Simulation summary

- Hf3SnN2 (space group No. 194): vdW-DF3-opt2 density of states within about 0.4 eV of the Fermi level 0.290 states/eV per atom